First-principles data

| Compound | Space group | System | Method | Valence band maximum below the vacuum level [eV] |
|---|---|---|---|---|
| MgSe2O5 | Pbcn | (001) surface | r²SCAN | 6.2 |
| Sr2Ta2O7 | Cmcm | (010) surface | r²SCAN | 6.7 |
| Ba9O24Si6Y2(10-11) surface | R-3 | - | r²SCAN | 4.4 |
| lead hexafluorozirconate(201) surface | Cmme | - | r²SCAN | 8.5 |
| PbTi2O6 | Pbcn | (311) surface | r2SCAN+rVV10 | 7.3 |
| Cu2InO4(211) surface | I41/a | - | r²SCAN | 5.7 |
| HfIn2S3(10-1) surface | P21/m | - | r²SCAN | 4.9 |
| K3NaSe2 | Ibam | (010) surface | r2SCAN+rVV10 | 3.5 |
| ZrP2O6F2 | P-3m1 | (0001) surface | r2SCAN+D4 | 8.3 |
| tetradymite (Bi14S8Te13) | - | (0001) slab | r2SCAN+rVV10 | 5.7 |
| BiP5 | P-1 | (001) surface | r2SCAN+rVV10 | 4.5 |
| scandium disilicate(001) surface | P21/m | - | r2SCAN+rVV10 | 8.0 |